| formula | space group | case | functional | remark | conduction band minimum below the vacuum level [eV] |
|---|---|---|---|---|---|
| CaSn2S5 | P-1 | (010) surface, 12.8 Å film | HISS | - | 4.93 |
| InGaSeTe | P3m1, trigonal | nanosheet, 1-layer-thick film | r2SCAN+D3(BJ)-ATM | doubtful | 4.64 |
| SiAs2 | - | neutral As vacancy (site 3 of 4) in a sheet, calculated in a cell of 48 atoms | r2SCAN+rVV10 | - | 5.18 |
| SrCa2Te3(10-10) slab | P-3m1, trigonal | 11.8 Å slab | HSE06 | - | 2.85 |
| YGaN2(11-20) slab | P3m1, trigonal | 5.3 Å slab | rSCAN | - | 2.57 |
| Cd3S2Te(11-20) slab | P3m1, trigonal | 10.7 Å slab | HSE06 | - | 3.95 |
| Sn2PtS4Se2 | - | neutral Sn vacancy (next to 3 S and 3 Se) in a sheet, 27-atom cell | r2SCAN+SOC | doubtful | 5.35 |
| RhPoBr | - | neutral Br vacancy in a sheet, calculated in a cell of 36 atoms | r2SCAN | - | 4.25 |
| CaPS3 | C2/m, monoclinic | nanosheet, 2L | rev-vdW-DF2 | - | 4.45 |
| CsPbBiCl6 | P312 | (11-20) surface, 14.6 Å film | r2SCAN | - | 3.14 |
| In4GaAs2Sb3 | I-4m2 | (100) surface, 4.4 Å film | PBEsol | - | 4.29 |
| MgHgS2 | - | (010) film, about 9 Å thick (on the ordered crystal's own axes) | HSE06 | - | 3.98 |